Calculated properties

tetragonal Ga₇Sn (space group I4/mmm, tetragonal) / r2SCAN meta-GGA / average net Bader charge per Ga atom: -0.01 e / average net Bader charge per Sn atom: 0.07 e
orthorhombic La₃Cu₂Si₃ (space group Cmcm, orthorhombic) / r2SCAN meta-GGA (remark: metallic, and in good metals electrons carry most of the heat) / B/G: 1.96 / P-wave velocity V_P: 4.65 km s⁻¹ / v_t: 2.56 km s⁻¹ / v_m: 2.86 km s⁻¹ / Debye temperature T_D: 301 K / lower limit of lattice thermal conductivity: 0.68 W/(m·K)
monoclinic Cs₃Rb₂NpS₆ (space group C2/m, monoclinic) / r2SCAN+rVV10 / electric field gradient V_zz at Rb: 4.90 ×10²¹ V/m² / electric field gradient asymmetry η at the rubidium nucleus: 0.33 / magnitude of C_Q(Rb): 15.8 MHz / max. NQR freq. (Rb): 8.05 MHz
tetragonal La₃Mg (space group P4/mmm, tetragonal) / r2SCAN meta-GGA / La 5d orbital occupancy per atom: 2.5 / E_F-referenced center of mass of the occupied La 5d partial DOS: -0.86 eV / La 4f orbital occupancy per atom: 0.1 / E_F-referenced center of mass of the occupied La 4f partial DOS: -0.53 eV
tetragonal Ca₂InSbN (space group P4/mmm, tetragonal) / r2SCAN meta-GGA / Sb 5p orbital occupancy per atom: 4.4 / E_F-referenced center of mass of the occupied Sb 5p partial DOS: -2.61 eV / N 2p orbital occupancy per atom: 4.5 / E_F-referenced center of mass of the occupied N 2p partial DOS: -3.06 eV
orthorhombic NaAgCdF₄ (space group Imma, orthorhombic) / r2SCAN meta-GGA / b-axis electron effective mass: 0.53 m_0 / electron effective mass along c: 0.53 m_0 / m_e* along a: 0.58 m_0
rhombohedral MgZrZn₁₇ (space group R3m, rhombohedral) / r2SCAN meta-GGA / ε_2 at 0.5 eV excluding the intraband (Drude) term: 88 / ε_2 at 0.75 eV excluding the intraband (Drude) term: 85 / ε_2 at 1 eV excluding the intraband (Drude) term: 66 / ε_2 at 1.25 eV excluding the intraband (Drude) term: 47 / ε_2 at 1.5 eV excluding the intraband (Drude) term: 38 / ε_2 at 2 eV excluding the intraband (Drude) term: 36
Rb2MnSeS2 (space group C2/m) / r2SCAN+rVV10 / formation energy: -1.1 eV/atom
Nb2Mo3 (space group P4/mmm) / r2SCAN meta-GGA / worst-axis resistivity scaling figure of merit ρ_0 × λ: 8.60 ×10⁻¹⁶ Ω m²
rhombohedral NaFe₃Al₆Si₆O₂₁(BO₃)₃F (space group R3m, rhombohedral) / r2SCAN+U / average net Bader charge per F atom: -0.82 e
SrMg2Au2 (space group I4/mmm) / r2SCAN meta-GGA / formation energy: -0.7 eV/atom
orthorhombic CsZnMoF₆ (space group Imma, orthorhombic) / r2SCAN+U / magnitude of C_Q(Zn): 11.8 MHz / max. NQR freq. (Zn): 3.54 MHz / electric field gradient V_zz at Mo: 5.79 ×10²¹ V/m² / electric field gradient asymmetry η at the molybdenum nucleus: 0.63 / magnitude of C_Q(Mo): 3.08 MHz / max. NQR freq. (Mo): 0.866 MHz
trigonal ZnCoF₆ (space group P3̄1c, trigonal) / r2SCAN+U shifted to the HSE06 gap / long-wavelength index of refraction: 1.85 / optical permittivity ε_opt: 3.41 / refractive index at 589 nm: 1.93 / long-wavelength birefringence: 0.030 / birefringence Δn at 589 nm: 0.039 / Abbe no.: 14
La3Mg3IrPd2 (space group P-62m) / r2SCAN meta-GGA / La 5d orbital occupancy per atom: 2.4 / E_F-referenced center of mass of the occupied La 5d partial DOS: -2.13 eV / La 4f orbital occupancy per atom: 0.2 / E_F-referenced center of mass of the occupied La 4f partial DOS: -1.92 eV / Ir 5d orbital occupancy per atom: 8.5 / E_F-referenced center of mass of the occupied Ir 5d partial DOS: -2.35 eV
monoclinic CaSe₂O₆ (space group P2₁/c, monoclinic) / r2SCAN meta-GGA / average QTAIM atomic volume of Ca: 12.6 Å^3 / average QTAIM atomic volume of Se: 12.1 Å^3 / average QTAIM atomic volume of O: 17.4 Å^3
tetragonal Ta₅Tc₃ (space group P4/mmm, tetragonal) / r2SCAN meta-GGA / interband ε_2 averaged over 800–2500 nm: 19
Sr4Ag (space group Pm-3m) / r2SCAN meta-GGA / formation energy: -0.1 eV/atom
YCoC2 (space group Cc) / r2SCAN meta-GGA / elastic modulus c11: 293 GPa / elastic modulus c12: 117 GPa / elastic modulus c13: 109 GPa / elastic modulus c22: 287 GPa / elastic modulus c23: 107 GPa / elastic modulus c33: 415 GPa
PtAu2F8 (space group P21/c) / r2SCAN meta-GGA / formation energy: -1.2 eV/atom
triclinic C₂₃H₃₂N₄ (space group P1, triclinic) / r2SCAN+rVV10 / convex hull distance ΔE_hull: 154 meV per atom / cohesion energy: 4.65 eV/atom / density: 1.23 g/cm3
monoclinic Ca₂Au₂In₃ (space group C2/m, monoclinic) / r2SCAN meta-GGA / volume: 24 Å³ per atom
orthorhombic RhZnIn (space group Cmcm, orthorhombic) / r2SCAN meta-GGA (remark: elastically unstable) / density: 9.42 g/cm3
hexagonal CsAmSe₂ (space group P6₃/mmc, hexagonal) / r2SCAN+rVV10 / shortest Am–Se bond length: 2.94 Å / shortest Cs–Se bond length: 3.59 Å
triclinic SiOCl₂ (space group P1̄, triclinic) / r2SCAN+rVV10 / volume: 23 Å³ per atom